Simulation summary

Q: What does rev-vdW-DF2 give for Al(CH₃)F₂(ads) on Al₃Ta(110) with Al termination?
A: The zero-point energy change on adsorption is 0 eV, the net Bader charge on the adsorbate is -0.82 e, the work function change on adsorption (one adsorbate per 1.4 nm²) is 0.20 eV and the highest harmonic wavenumber of the adsorbate is 2994 cm-1.

Q: What does rev-vdW-DF2 give for the reaction WCl5* → WCl4* + Cl* on Si-terminated tetragonal WSi2(112) precovered with 14.5 Si per nm² (1.24 nm² cell) (remark: this method missed its lab check on clean surfaces' barriers; the search may have missed a lower arrangement of the layer)?
A: The activation barrier from the adsorbed reactant is 0.20 eV, the energy of the transition state relative to the gas-phase reactant is -2.65 eV and the energy of the transition state less that on the clean surface, both relative to the gas is 0.15 eV.

Q: What does ωB97M-V//ωB97X-D3(BJ) give for gaseous GaF2(PMe3) (name: difluoro(trimethylphosphine)gallium) (remark: not checked against measurements)?
A: The adiabatic electron affinity (the anion is in loosely held pieces) is 2.17 eV.

Q: What does rev-vdW-DF2 give for the loss of one H atom from adsorbed CH₂CHCHC to the W(110) surface, leaving CHCHCHC* and H* (remark: this method missed its lab check)?
A: The activation barrier from the adsorbed reactant is 0.25 eV.

Task: estimate the r2SCAN+rVV10 result for the etch step (*Si)(*SiH)2SiCl + Cl(g) → (*SiH)2SiCl2 + *Si• (Cl• breaking the Si-Si back bond) on Si(110) with one H on each top Si atom (in-plane supercell area: 1.25 nm2) (remark: without the halogen atom's spin-orbit coupling).
Answer: zero-point correction to the reaction energy (from the separated reactants to the product) 0.03 eV

Task: estimate the HSE06-D3(BJ)//r2SCAN+rVV10 result for the reaction O-H* + HfCl4 → O-HfCl3* + HCl at a full inhibitor layer of CF3COOH (bound by CF3COOH + OH* → C2O2F3* + H2O; 4.2 per nm²), less one molecule per cell, on amorphous HfO2 with 6.7 OH per nm² (1.19 nm² cell) (remark: not checked against measurements; from a constrained structure, not a true saddle; one patch of a glass that a learned potential made; the products lie above the transition state).
Answer: transition-state energy (relative to the separated reactants) -0.01 eV and shift of the transition-state energy by the inhibitor (inhibited less uninhibited surface, each at its best site) 1.76 eV

Q: What does rev-vdW-DF2 give for the sublimation 1/2 Ga2(C2H4S2)2(Me)2(s) → GaC3H7S2(g) (C2H4S2 has SMILES [S-]CC[S-]) (molecular solid, P-1, 1 f.u. per primitive cell) (remark: this method missed its lab check on differences between like compounds; a free molecule has an imaginary mode; this functional's sublimation energies depend on the pseudopotentials)?
A: The static sublimation energy (no vibrations) is 128.0 kJ/mol and the sublimation enthalpy at 298 K is 122.4 kJ/mol.

Task: estimate the LAK + Boltzmann transport with a constant relaxation time result for LaNiGa [P21/c] (r2SCAN structure, axes a < b < c) (remark: the same calculation in r2SCAN missed its lab check on Hall coefficients for a constant mean free path).
Answer: ordinary weak-field Hall coefficient at 295 K (negative if electron-like) (averaged over directions) 1.77 ×10⁻¹⁰ m³/C

Task: estimate the r2SCAN + Boltzmann transport with electron-phonon scattering result for LiIr₃ [Imm2] (axes a < c < b) (remark: this method missed its lab check).
Answer: phonon-limited resistivity at 295 K (along a) 9.06 μΩ cm, phonon-limited resistivity at 295 K (along b) 22.9 μΩ cm, phonon-limited resistivity at 295 K (along c) 16.9 μΩ cm, phonon-limited resistivity at 295 K (from the conductivity's mean over directions) 14.1 μΩ cm and electron mean free path at 295 K, as ρλ over the phonon-limited resistivity 5.32 nm

Q: What does DFT-r2SCAN give for Ni at the Rh(111)/α-Al₂O₃(0001) coincidence interface with Al-terminated α-Al₂O₃ (most favorable segregation site, 1 solute per 0.75 nm², supercell with 3:1 surface cells, rotation angle 30°, in-plane strains in Al₂O₃ of -2.2% and -2.2%) (remark: an idealized interface, with no sites tried inside the Al2O3; the host has moments that may be an artifact)?
A: The shortest Ni-O distance from the solute is 2.28 Å, the shortest Ni-Al distance from the solute is 2.51 Å, the shortest Ni-Rh distance from the solute is 2.58 Å, the Bader charge of the Ni solute is 0.29 e, the Hirshfeld magnetic moment of the Ni solute is 1.00 μB and the Voronoi volume of the Ni solute is 13.2 Å³.

Q: What does r2SCAN+SOC + Boltzmann transport with a constant mean free path give for HfIrSn [P-62m] (crystal structure from r2SCAN) (remark: the same calculation in r2SCAN missed its lab check; so anisotropic that a polycrystal's value can lie far from the mean; numerically unsure, as it hardly conducts in one direction)?
A: The apparent carrier density from the size of the mean Hall coefficient at 295 K is 0.0942 ×10²² cm⁻³.

Q: What does DFT-r2SCAN give for a Zn atom (bonded to 5 O; to 4 O without the defect; 2.75 Å from the defect) at interstitial H (charge +1; as a hydroxyl; nearest metals In at 2.5 Å, Ga at 2.6 Å, Ga at 2.7 Å, Zn at 2.7 Å and In at 3.0 Å) in glassy InGaZnO₄ (remark: such values missed their lab check; a learned potential made the glass)?
A: The quadrupole coupling C_Q of ⁶⁷Zn is 21.0 MHz and the field-gradient asymmetry η is 0.75.

Q: What does LAK on r2SCAN geometries give for a Ga atom (bonded to 4 O; 3.26 Å from the defect) at interstitial H (charge -1; as H on metal; nearest metals Zn at 1.8 Å, In at 1.9 Å, Zn at 2.9 Å, Ga at 3.0 Å and Zn at 3.2 Å) in amorphous In-Ga-Zn oxide (In:Ga:Zn = 1:1:2) (remark: such values missed their lab check; a learned potential made the glass; usually not the lowest form at this charge)?
A: The quadrupole coupling C_Q of ⁷¹Ga is 11.3 MHz.

Q: What does r2SCAN+rVV10//rev-vdW-DF2 give for the reaction Si2H6* → 2 SiH3* on Si-terminated C54-TiSi2(111) precovered with 4.4 CH3CH(CH3)O per nm² (periodic surface cell of 1.36 square nanometres) (remark: the same calculation in rev-vdW-DF2 missed its lab check on clean surfaces' barriers; the surface itself rearranges; an adsorbed state may be short-lived; the layer has a lower arrangement that the search missed; counts from the reactant's rearranged layer; the top may be too high, as its layer is in a higher form than the reactant's; the search may have missed a lower arrangement of the layer; only an estimate, as no saddle converged)?
A: The reverse activation barrier from the separately adsorbed products is 0.50 eV.

Q: What does rev-vdW-DF2//r2SCAN+rVV10 give for the reaction O-H* + Hf(MeCp)2Me(OMe) → O-Hf(MeCp)2Me* + MeOH (Hf(MeCp)2Me(OMe) = methoxo(methyl)bis(methylcyclopentadienyl)hafnium) at a full inhibitor layer of butylphosphonic acid (bound by BuPO3H2 + OH* → PC4H10O3* + H2O; 3.4 per nm²), less one molecule per cell, on amorphous SiO₂ with 4.1×10¹⁴ OH/cm² (1.45 nm² periodic slab model) (remark: not checked against measurements; a spectator ligand has slipped on or left its metal; one patch of a glass that a learned potential made; the separated products may be too high; the slab has a lower form)?
A: The reaction energy (from the separated reactants to the separated products) is 1.01 eV.

Task: estimate the DD-r2SCAN result for the point defect Auᵢ in 4H-SiC (net spin moment: 1 μB for charge +2, 0 μB for charge +1, metastable defect configuration for charge +1).
Answer: transition level above valence band (+2/+1) 0.64 eV and transition level below conduction band (+2/+1) 2.86 eV

Q: What does r2SCAN with semicore states give for an O atom (bonded to 2 In and 1 Zn at 1.89 to 2.09 Å) in amorphous In-Zn-O with In:Zn = 2:1 (defect-free quenched configuration #2) (remark: such values missed their lab check; a learned potential made the glass)?
A: The quadrupole coupling C_Q of ¹⁷O is 5.17 MHz.

Task: estimate the r2SCAN+rVV10 result for the ligand transfer O* + SOCl2 → O-SOCl* + Cl*, which hands Cl to a top Ga atom (originally bonded to 3 O) on β-Ga₂O₃ (010), clean surface (in-plane supercell area: 1.37 nm2) (remark: not checked against measurements; the surface is metastable, as it has a lower form).
Answer: adsorption energy before reaction (negative if bound) -1.35 eV, reaction energy (from the separated reactants to the product) -3.16 eV and reaction energy (from the separated reactants to the product, at the best site found) -3.63 eV

Task: estimate the binary-encounter-Bethe (BEB) theory on Hartree-Fock orbitals with an ωB97M-V threshold result for gaseous Al(iPr)3 (name: triisopropylaluminium) (remark: not checked against measurements).
Answer: peak total electron-impact ionization cross section 28.1 Å² and electron energy at the peak of the ionization cross section 72 eV

Q: What does DFT-HSE06 give for a vacancy of Mo in free-standing monolayer 2H-MoS2 (remark: such sites, shapes and spins missed their lab check)?
A: The net spin moment (charge -1) is 1 μB and the net spin moment (charge -2) is 0.0 μB.

Task: estimate the DFT-PBEsol result for the step edge parallel to [-111] between (211) terraces of Mo [Im-3m] (no reconstruction, monolayer-high, from the (734) vicinal surface with 15.5 Å wide terraces) (remark: such dipoles came out smaller than the few measured ones).
Answer: step dipole moment per period (positive if it lowers the work function) -0.044 D

Task: estimate the scalar-relativistic r2SCAN result for an isolated neutral Xe–La atom pair (lowest state found, a positive value means La is the positive end of the dipole).
Answer: dipole moment (1.4 Å apart) 0.82 D, dipole moment (1.5 Å apart) -0.27 D, dipole moment (1.6 Å apart) -0.03 D, dipole moment (1.8 Å apart) 0.77 D, dipole moment (2 Å apart) 0.83 D and dipole moment (2.2 Å apart) 0.33 D

Q: What does r2SCAN+rVV10//rev-vdW-DF2 give for the reaction 1/2 Mo(s) + H2O(g) → 1/2 MoO2(s) + H2(g) (remark: not checked against measurements)?
A: The electronic reaction energy is -0.76 eV, the reaction free energy with each gas at 1 bar (200 °C) is -0.72 eV, the reaction free energy with each gas at 1 bar (300 °C) is -0.67 eV and the reaction free energy with each gas at 1 bar (400 °C) is -0.63 eV.

Q: What does B2GP-PLYP-D3(BJ)//ωB97X-D3(BJ) give for the gas-phase dissociative electron attachment e⁻ + AsOI → AsI⁻ + O (remark: not checked against measurements)?
A: The thermochemical threshold energy at 0 K is 3.58 eV.

Q: What does rev-vdW-DF2//PBE0-D3(BJ) give for the gas-phase reaction Al(CH3CH(CH2)CH3)2(EtCp) → AlH(CH3CH(CH2)CH3)(EtCp) + CH3C(CH2)CH3 (remark: the same calculation in ωB97M-V missed its lab check on main-group barriers)?
A: The activation enthalpy at 298 K (one step) is 110.0 kJ/mol.

Task: estimate the transition-state theory on HSE06-D3(BJ)//r2SCAN+rVV10 result for HfCl4 adsorbed on a full inhibitor layer of ethanol (bound by EtOH + OH* → C2H5O* + H2O; 4.7 per nm²) on amorphous Ta2O5 with 4.7 OH per nm² (1.27 nm² cell) (remark: not checked against measurements; one patch of a glass that a learned potential made; the slab has a lower form; with estimated vibrations).
Answer: log10 of the rate constant of molecular desorption in s⁻¹ (150 °C) 11.1, log10 of the rate constant of molecular desorption in s⁻¹ (250 °C) 12.1 and log10 of the rate constant of molecular desorption in s⁻¹ (350 °C) 12.8

Q: What does LAK on r2SCAN geometries give for an O atom (bonded to 2 In and 1 Ga; 2.99 Å from the defect) at interstitial H (charge -1; as H on metal; nearest metals Ga at 1.8 Å, Zn at 1.9 Å, In at 2.0 Å, Ga at 3.3 Å and Zn at 3.7 Å) in non-crystalline In–Ga–Zn oxide with [In]:[Ga]:[Zn] = 2:2:1 (remark: such values missed their lab check; a learned potential made the glass; usually not the lowest form at this charge)?
A: The quadrupole coupling C_Q of ¹⁷O is 4.50 MHz.

Q: What does r2SCAN+rVV10//rev-vdW-DF2 give for CH₂CHCHCH₂ adsorbed on the N/Ti termination of TiN(100) (remark: the same calculation in rev-vdW-DF2 missed its lab check)?
A: The adsorption energy (negative if bound) is -1.55 eV and the formation energy (against CH4(g) and H2(g)) is 3.80 eV.

Task: estimate the DFT-r2SCAN result for the (B_Ga + Hᵢ) complex in GaAs (defect charge of +1).
Answer: Bader charge of As (mean over 2 atoms 3.8 Å from the defect's centre) -0.65 e, Bader charge of Ga (one atom 4.8 Å from the defect's centre) 0.66 e, Bader charge of As (one atom 5.0 Å from the defect's centre) -0.66 e and Bader charge of Ga (one atom 5.3 Å from the defect's centre) 0.67 e

Q: What does RPBE//rev-vdW-DF2 give for (CH₃)₃CN adlayer on Si-terminated TaSi₂(10-12) (periodic surface cell of 2.04 square nanometres) (remark: not checked against measurements; the surface itself rearranges; a forced packing, past saturation; may be far too high, as forms that rebuild the surface were set aside)?
A: The mean formation energy per adsorbate (4.9 per nm², against CH4(g), NH3(g) and H2(g)) is 5.43 eV.

Task: estimate the RPBE//rev-vdW-DF2 result for BHOC(CH₃)(CHC(CH₃)(O)) adsorbed on the Ir(111) surface (remark: the same calculation in rev-vdW-DF2 missed its lab check; some starts fell apart, so it may be short-lived).
Answer: formation energy (against BH3(g), H2O(g), CH4(g) and H2(g)) 4.80 eV

Q: What does r2SCAN+rVV10 on rev-vdW-DF2 geometries give for an ordered monolayer of the thiol C11H24OS (R-SH → RS* + ½ H2, R = 11-hydroxyundecyl) on bare Ru(0001) (4.54 molecules per nm², 2 per cell) (remark: not checked against measurements)?
A: The reaction energy per molecule (from the uncoated surface and the gas, negative if favourable) is -3.30 eV and the work function of the uncoated surface is 5.16 eV.